Calculated properties

r²SCAN predicts that the (010) surface of Rb5Cl4I (C2/m) (9.4 Å film) has an electron affinity (EA) of 1.09 eV. optB88-vdW predicts that a (11-20)-cut slab of HfZrBiSb (~10 Å thick, outermost Bi replaced by Pb) has a mean density of states in a window of roughly ±0.2 eV centred on E_F of 0.709 states/eV per atom. EAM (force field) predicts that a (110)-oriented Pt3Ni2Au surface (P4/mmm) (3.9 Å slab) has a surface energy of 2.16 J/m^2. HSE06 predicts that a Ga atom occupying a Zn lattice site (Ga_Zn) in Ba3Au2Zn2P4 (P-3m1) (sublattice concentration 1/8) (remark: doubtful: it includes the strain energy of another functional's geometry) has a substitution energy E_sub of 0.61 eV. rev-vdW-DF2 gives Sb substituting for Se (site 5 of 5) in Ga8Te3Se5 (P3m1) (6.67% Sb) (remark: doubtful) a total spin moment m_s of the cell of 0.108 Bohr magnetons and a maximum site-projected spin moment of 0.020 Bohr magnetons. r²SCAN predicts that Y4Ag4SeS3Te4 (Pm) has a hole effective mass m_h* harmonically averaged over directions of 0.574 mₑ and an excess enthalpy over a mechanical mixture of R-3m YAgSeTe and R-3m YAgSTe of 3.473 meV atom⁻¹. PET-MAD-S 1.6 (machine-learned potential) gives RbGaF3 (P-1) a formation enthalpy of -2.81 eV atom⁻¹. r²SCAN predicts that a (010)-oriented Mg2La3Pt2AuIn surface (Amm2) (6.6 Å slab) has a surface energy of 1.14 J/m^2. r²SCAN gives a (100)-oriented TiCo2NiSi2 surface (Pmn21) (5.4 Å slab) a surface energy of 2.45 J/m^2. GGA-PBEsol gives the (100) surface of Ca2Ir2Ga (Immm) (6.0 Å film) a workfunction of 3.80 eV. GGA-PBEsol gives Hf2TaRh3Zn6 (Cmm2) a polycrystalline longitudinal elastic wave velocity v_l of 4.403 km s⁻¹, a v_t (polycrystal) of 2.254 km s⁻¹ and an elastic Debye temperature θ_D of 303.9 K. GGA-PBEsol predicts that neutral antisite Hg on the Te sublattice (Hg_Te) (next to 3 Cd and 1 Hg) in Cd4HgS3Te2 (Cm) (30-atom supercell, referenced to the pure elements) has an E_form of 1.79 eV.